Computed values

r²SCAN predicts that orthorhombic FeTe2(010) surface (Te-terminated, with Fe beneath, from the bulk band edges) has an electron affinity of 4.3 eV.
r2SCAN+rVV10 with HSE06 band edges gives promethium incorporated on the sodium sublattice in Na2SiO2(OH)2·4H2O (space group P-1, #2) (2i, frac. coords. 0.13 0.31 0.16, growth conditions minimizing the defect's E_form) (remark: further charges may be stable) a formation energy with Fermi level at valence band top (charge +2) of -2.92 eV, a formation energy with Fermi level at valence band top (charge +1) of 1.74 eV and a formation energy with Fermi level at valence band top (charge 0) of 4.68 eV.
HSE06 predicts that the (0001) surface of Ba5Ru2O10 (space group P63/mmc) (ending in half a plane of O over Ba, from the bulk band edges) has an ionization potential of 3.5 eV.
r2SCAN+U gives Mn3(PO4)2(10-4) surface (space group P2_1/c, #14) (O-terminated, with O beneath) a filled surface states above valence top of 0.20 eV and a tensile surface stress averaged over directions of 2.1 N/m.
PBE0 predicts that lanthanum incorporated on the zirconium sublattice neighboring magnesium incorporated on the zirconium sublattice in baddeleyite (ZrO2) (remark: the host may rearrange around La_Zr–Mg_Zr(-1)) has a binding energy (positive if they attract) (La_Zr(-1) + Mg_Zr(0) → La_Zr–Mg_Zr(-1)) of 0.86 eV.
r²SCAN gives Eu2PdH4(100) surface (space group Pnma, #62) (terminated by a half layer of Eu2H2, with Eu, 3 H, Pd, Pd, 3 H, Eu and Eu2H2 beneath, from the bulk band edges) (remark: The ionisation energy lies outside the usual range, so it may be wrong) an ionization potential of 1.7 eV.
r²SCAN predicts that CaPtSi(110) surface (space group P2_13, #198) (terminated by a half layer of Ca, with CaPtSi beneath) has an outer atoms move out from slab middle (Ca) of -0.41 Å.
HSE06 gives fluorine incorporated on the oxygen sublattice in Sr2GeO4 (space group Pna2_1, #33) (4a (0.14, 0.33, 0.61)) a transition level above valence band (+1/-1) of 3.95 eV and a transition level below conduction band (+1/-1) of 1.53 eV.
r²SCAN gives CeAu4Si2(010) surface (space group Cmmm, #65) (terminated by 2 Au, with Si beneath) a tensile surface stress averaged over directions of -0.8 N/m.
r2SCAN+U predicts that 2H-BaMnO3(21-30) surface (space group P6_3/mmc, #194) (O-terminated, with O, Ba and O beneath) has a moment within spheres of topmost atoms (Mn) of 2.47 μB.
HSE06 gives interstitial hydrogen in cinnabar-type HgSe a transition level above valence band (+1/0) of 1.41 eV and a transition level below conduction band (+1/0) of 0.01 eV.
r2SCAN with HSE06 band edges predicts that Cu on Nb's site in Cu6TaNbSe8 (space group F-43m) (in the growth that favours it most) has a formation energy with Fermi level in mid gap of 1.00 eV.
r2SCAN+U gives FePO4-II(010) surface (terminated by a half layer of Fe, with 2 O beneath) a surface energy of 0.8 J/m2.
HSE06 predicts that lanthanum incorporated on the calcium sublattice neighboring a vacancy on the fluorine sublattice in CaF2 (space group Fm-3m, #225) (remark: La_Ca–v_F(+2) is lower with its parts further apart; shallow levels aren't counted) has a highest stable charge of 2 e.
r2SCAN on a learned potential's paths predicts that calcium diffusing interstitially in rock-salt CaO (ion charge: 2, path: the easiest) has a migration barrier of 0.87 eV.
r2SCAN with HSE06 band edges gives a vacancy on the nitrogen sublattice in Sr3Co(CN)3 (space group P6_3/m, #176) (growth conditions giving the lowest defect formation energy) a formation energy with Fermi level in mid gap of 1.50 eV.